{"formula": "reaction of Sn(OH)3-OIn(OH)2(H2O) with HF in water breaking the Sn-O bond (cluster model of an In, Ga, Zn or Sn oxide such as IGZO or ITO)", "case": "with 3 extra explicit water molecules and 1 M etchant, route where the new group first attaches to the metal", "xc": "ωB97M-V/C-PCM//B3LYP-D4", "remark": "this method missed its lab check; includes the metal's uptake of water; the metal may hold too few waters; forms with a further bridge, which can be much lower, were left out", "G(reactant complex) − G(separated reactants) at 25 °C [kJ mol⁻¹]": -102.8, "first transition-state free energy referenced to the reactants at infinite separation (tin–fluorine bond formation, 25 °C) [kJ mol⁻¹]": -78.3, "G_rel(TS2) at 25 °C (Sn–O bond rupture, isolated reactants = 0) [kJ mol⁻¹]": -98.9, "ΔGPC relative to isolated reactants (T = 25 °C) [kJ mol⁻¹]": -104.7}
{"formula": "monoclinic O2Zr", "case": "substitutional vanadium on the Zr site, charge -1, spin 1, about C1 symmetry, nucleus: O with 3 Zr at 2.13 to 2.26 Å and 1 V at 2.19 Å, 2.19 Å from the atom with the most spin", "xc": "r2SCAN on HSE06 geometries", "remark": "in a test radical the isotropic part was over 25% off the all-electron value", "a_iso(¹⁷O) [MHz]": 0.57, "A_dip(¹⁷O) (A∥ = A_iso + 2A_dip) [MHz]": 1.04}
{"formula": "O interstitial near the interface of SiO2 on Si(001) at +1.5% biaxial strain", "case": "5.1 Å past interface 2 into the amorphous SiO2, for q = 0 bound to 1 O + 1 Si, for q = -2 bound to 2 Si", "xc": "HSE06", "remark": "one site in one model; the defect moves or rebonds away from this site; its depth differs with its charge; this method missed its lab check; includes rebonding", "offset ΔQ of the potential energy minima in the configuration coordinate diagram, 0/-1 [amu^½ Å]": 15.2}
{"formula": "cleavage of the Si–O bond in the Al silicate model cluster SiF3-OAl(OH)2(H2O) by aqueous HF in the presence of H3O⁺", "case": "associative mechanism, 3 additional explicit waters, preformed etchant complex at 1 mol/L", "xc": "ωB97M-V/SMD//B3LYP-D4", "remark": "this method missed its lab check; includes the metal's uptake of water; the metal may hold too few waters; forms with a further bridge, which can be much lower, were left out", "ΔG(INT3, adduct) vs. separated reactants at 25 °C [kJ mol⁻¹]": -72.3, "G_rel of the 4th TS (2 hydrogen transfers, 25 °C, zero at separated reactants) [kJ mol⁻¹]": -64.6, "Gibbs free energy of the fourth intermediate (adduct) relative to the separated reactants at 25 °C [kJ mol⁻¹]": -82.4, "Gibbs energy change from the separated reactants to the fifth transition state (Si–O bond rupture) at 25 °C [kJ mol⁻¹]": -35.8, "ΔGPC relative to isolated reactants (T = 25 °C) [kJ mol⁻¹]": -54.8}
{"formula": "wurtzite AlN", "sg": "P63mc, No. 186", "case": "Ga_Al-V_Al complex, charge -2, spin 1/2, about Cs symmetry, nucleus: Al with 4 N at 1.88 to 1.90 Å, 4.6 Å from the atom with the most spin, mean of 2 alike", "xc": "DD-PBE0 on HSE06 geometries", "²⁷Al quadrupolar coupling constant [MHz]": 2.16, "Voronoi spin population of the atom [electrons]": 0.003}
{"formula": "freestanding HfO2 membrane with (001) faces and 6 cation layers, derived from the tetragonal P42/nmc polymorph", "case": "indexed with a = 3.6 Å, b = 3.6 Å, c = 5.2 Å, clean slab biaxially strained by -3%", "xc": "r2SCAN+rVV10", "remark": "not checked against measurements; it may have no barrier to the lower form; only metastable", "surface stress f along the 4.89 Å cell axis (f > 0 for tension) [N/m]": 4.32, "transverse surface stress (90° to the 4.89 Å cell axis, tensile > 0) [N/m]": 4.32, "absolute value of the shear surface stress τxy with x parallel to the 4.89 Å lattice vector [N/m]": 6.16}
{"formula": "Pt(111) with adsorbed CHCHCCH", "xc": "r2SCAN+rVV10//rev-vdW-DF2", "remark": "the same calculation in rev-vdW-DF2 missed its lab check", "formation energy referenced to gas-phase CH4 and H2 [eV]": 4.46}
{"formula": "ordered Ga0.5Al0.5Sb", "sg": "P-4m2, No. 115", "case": "K_Ga center, alloy with ordered site occupancies", "xc": "DD-RSH-CAM", "remark": "spin-orbit coupling matters here, and is left out; a charge may not be stable", "(-/0) thermodynamic transition level above the valence band edge [eV]": 0.39, "(-/0) thermodynamic transition level below the conduction band edge [eV]": 0.77, "(2-/-) thermodynamic transition level above the valence band edge [eV]": 0.56, "(2-/-) thermodynamic transition level below the conduction band edge [eV]": 0.60}
{"formula": "heavily beryllium-doped 3C-SiC (F-43m, doping concentration 3.0×10²¹ cm⁻³, 6.25% Si-site substitution)", "case": "regular array of uncharged dopant atoms, r2SCAN-optimized cell of the undoped host, site point group -43m, spin-orbit effects omitted", "xc": "LAK on r2SCAN geometries", "remark": "not checked against measurements; another form is close in energy, and other methods may prefer it; the band is ill-defined at some k-points", "Fermi-surface spectral weight of the unfolded band [%]": 64, "Be character of the band at the Fermi surface [%]": 4.7, "projection of the pristine host band onto the atom the dopant replaces, at the Fermi surface [%]": 1.9}
{"formula": "rupture of the Si–N linkage of SiH(OH)2–NHSiH3 (a molecular model of silicon nitride) by HF and H3O⁺ acting together in water", "case": "associative mechanism, 3 additional explicit waters, preformed etchant complex at 1 mol/L", "xc": "PBE0-D3(BJ)/SMD//B3LYP-D4", "remark": "this method missed its lab check", "G(reactant complex) − G(separated reactants) at 25 °C [kJ mol⁻¹]": 9.9}
{"formula": "Lu-doped polar orthorhombic ZrO2 (Pca2₁) with Lu on 6.25% of cation sites and charge-compensating vacancies on 1.56% of O sites", "case": "(001) film with εxx = εyy = -2% in the film plane, one Zr30Lu2O63 SQS supercell, homogeneous reversal, former spacer layers carrying the polarization afterwards and former polar layers acting as spacers", "xc": "PBEsol", "remark": "not checked against measurements", "polarization reversal barrier [meV per formula unit]": 35.9, "ΔE(reversed − initial), same dopant site occupancy [meV per formula unit]": 19.2, "Ps along c (ΔP/2) [μC/cm²]": 54.5}
{"formula": "polar Pca2₁ phase of ZrO2 with 6.25 cat.% Sr and 6.25 cat.% W", "case": "unstressed, one Zr28Sr2W2O64 special quasi-random structure, single-domain, long axis labelled 1, positive 3 along the polarization relative to the fluorite parent phase", "xc": "PBEsol", "remark": "not checked against measurements", "elastic tensor component C11 [GPa]": 308, "elastic tensor component C22 [GPa]": 344, "elastic tensor component C33 [GPa]": 333, "elastic tensor component C23 [GPa]": 119, "elastic tensor component C13 [GPa]": 99, "elastic tensor component C12 [GPa]": 124}
{"formula": "CSi", "sg": "F-43m, No. 216", "case": "scandium on the silicon sublattice at the C-core 90° Shockley partial dislocation, Burgers vector 1/6⟨112⟩, line along ⟨110⟩, glide plane (111), core structure: glide set, with the double-period reconstruction, one defect per 12.3 Å of line", "xc": "r2SCAN", "remark": "this method missed its lab check in Si", "binding energy to the dislocation (positive = attractive) at a Fermi level 0.52 eV above the VBM [eV]": 1.83, "binding energy to the dislocation (positive = attractive) at a Fermi level 1.72 eV above the VBM [eV]": 1.44}
{"formula": "the first transition state in the aqueous cleavage of the Hf-N bond of HfF3-NH2 (a cluster model of the oxidised surface of a nitride of Hf) by H2O2 (keeping its O-O bond)", "case": "3 further explicit waters, etchant at 1 mol/L, a path on which the metal first binds the new group; at this point: Hf-O forms", "xc": "ωB97M-V/SMD//B3LYP-D4", "WBI(Hf–N_leaving)": 0.36, "central Hf atomic charge (IAO) [e]": 1.84, "IAO charge on the leaving N [e]": -0.80, "Wiberg bond index of the forming Hf–O bond": 0.11}
{"formula": "amorphous InGaZnO_x (In/Ga/Zn molar ratio 10/1/1)", "case": "O atom (bonded to 3 In; 3.07 Å from the defect) at an O vacancy holding one H (charge -1; as H on metal; the missing O was bonded to 3 In; nearest metals In at 1.8 Å, In at 2.2 Å, In at 2.2 Å, In at 2.9 Å and In at 3.6 Å)", "xc": "r2SCAN", "remark": "such values missed their lab check; a learned potential made the glass; it may ionize in a larger cell; metals trap two of the electrons, and in HSE06 such forms are almost never as stable as charge +1", "nuclear quadrupole coupling constant C_Q of ¹⁷O [MHz]": 3.87, "EFG asymmetry parameter η": 0.28}
{"formula": "a-Ga-Zn-O (cation ratio Ga:Zn = 1:2)", "case": "Zn atom (bonded to 5 O; to 4 O without the defect; 3.77 Å from the defect) at interstitial H (charge -1; as H on metal; nearest metals Ga at 1.5 Å, Ga at 2.6 Å, Zn at 2.9 Å, Zn at 3.0 Å and Ga at 3.1 Å)", "xc": "r2SCAN", "remark": "such values missed their lab check; a learned potential made the glass; usually not the lowest form at this charge; includes a lasting rearrangement of the glass", "C_Q(⁶⁷Zn) [MHz]": -22.6, "EFG asymmetry parameter η": 0.64}
{"formula": "gaseous ZrH(NHMe)3", "case": "name: hydridotris(methylamido)zirconium", "xc": "binary-encounter-Bethe (BEB) theory on G0W0 levels//ωB97X-D3(BJ)", "remark": "not checked against measurements", "70 eV total electron ionisation (EI) cross-section [Å²]": 23.3, "100 eV total electron ionisation (EI) cross-section [Å²]": 22.5, "200 eV total electron ionisation (EI) cross-section [Å²]": 17.8, "500 eV total electron ionisation (EI) cross-section [Å²]": 10.4, "1000 eV total electron ionisation (EI) cross-section [Å²]": 6.27}
{"formula": "clean β2(2×4) reconstruction of InAs(001)", "case": "reaction H2O(g) → OH* + H* (dissociative adsorption) at the two atoms of one dimer (bare As and bare As), upper dimer, 2.96 nm² supercell", "xc": "r2SCAN+rVV10", "remark": "not checked against measurements", "reaction energy ΔE, separated reactants → product [eV]": 1.26}
{"formula": "O vacancy near the interface of ZrO2/SiO2 on Si(001)", "case": "d = 2.3 Å into a-SiO2 from the second SiO2–ZrO2 interface (#3), 2 Si nearest neighbours", "xc": "HISS", "remark": "one site in one model; one charge is only metastable; not converged with the cell's size; the same calculation in HSE06 missed its lab check", "trap energy ET − EV for the +1/0 transition, referenced to the Si valence band [eV]": -0.73}
{"formula": "Si3N4/Si(001) interface", "case": "N atom (bonded to 3 Si at 1.68 to 1.72 Å; 3.4 Å from the defect's centre; 3.8 Å into the amorphous Si3N4 from the other interface) at interstitial H (charge +1; 4.2 Å into the amorphous Si3N4 from the interface) in a stack", "xc": "r2SCAN ΔSCF on HSE06 geometries", "remark": "atoms' shifts narrowly missed their lab check; one small model of the interface", "N 1s binding energy shift with respect to the same atom without the defect [eV]": 0.88}
{"formula": "amorphous In-Ga-Zn oxide (In:Ga:Zn = 4:2:3)", "case": "Ga atom (bonded to 4 O; 3.04 Å from the defect) at an O vacancy with one H 2.2 Å away (charge -1; as H on metal; the missing O was bonded to 1 In, 1 Ga and 2 Zn; the metals nearest to the vacant site are Zn at 1.4 Å, Ga at 1.5 Å, Zn at 2.0 Å, In at 2.4 Å and Zn at 3.4 Å)", "xc": "LAK on r2SCAN geometries", "remark": "such values missed their lab check; a learned potential made the glass; it may ionize in a larger cell; metals trap two of the electrons, and in HSE06 such forms are almost never as stable as charge +1", "C_Q(⁷¹Ga) [MHz]": -16.6}
{"formula": "hydroxylated anatase TiO2(001) surface (4.7 terminal OH/nm²)", "case": "N atom (in C6H18N3O3Ti; bonded to 2 C and Ti; one of 3 alike) of the adsorbed product of the step O-Ti(NMe2)3* + O3 → O-Ti(NMe2)2(NMeCH2-OOOH)* (earlier: Ti(NMe2)4 binds at O-H and loses NMe2 as HNMe2), areal coverage of 0.78 per square nanometer", "xc": "PBEsol ΔSCF on r2SCAN+rVV10 geometries", "remark": "its lab check passed, but had no case like this; the real surface's full reconstruction is left out; the product may have lower forms", "N 1s BE (vs. E_vac of the adsorbate-free surface, one-point calibration to experiment) [eV]": 403.41}
{"formula": "beta-Ga2O3", "sg": "C2/m", "case": "In on Ga's site next to Ti on Ga's site, charge +1, on the Ga site with 6 O at 1.94 to 2.07 Å, atom: Ti with 6 O at 1.87 to 2.09 Å, part of the defect", "xc": "r2SCAN ΔSCF", "remark": "such values missed their lab check, which had only other elements", "Ti 2p XPS chemical shift vs. Ti on the Ga site (q = +1) [eV]": -0.03, "Ti 2p initial-state CLS vs. Ti_Ga (q = +1) [eV]": -0.04, "final-state relaxation contribution to the Ti 2p BE shift (reference: Ti on the Ga sublattice at charge +1) [eV]": 0.01}
{"formula": "Ni3Si", "sg": "Pm-3m", "case": "Mn migration by the vacancy mechanism, on Ni's site, paired with a vacancy of Ni, rich limits set by the pure elements or spontaneous vacancies, ignoring other compounds", "xc": "optB86b-vdW on r2SCAN geometries", "remark": "the same calculation in r2SCAN missed its lab check; an upper bound; diffusion in real samples may be far faster", "activation energy of diffusion with equilibrium vacancies, Ni-rich [eV]": 2.54, "activation energy of diffusion with equilibrium vacancies, Si-rich [eV]": 1.93}